First-principles data

Si2GeN4 [P21/m] / SevenNet-l3i5 (machine-learned potential) / mixing energy relative to Si₃N₄ and Ge₃N₄ in the P63/m structure 15.51 meV per atom
ordered Si₁.₅Ge₁.₅N₄ [#6] / DFT (PBE) (remark: doubtful: it includes the strain energy of another functional's geometry) / mixing energy relative to Si₃N₄ and Ge₃N₄ in the P63/m structure 14.70 meV per atom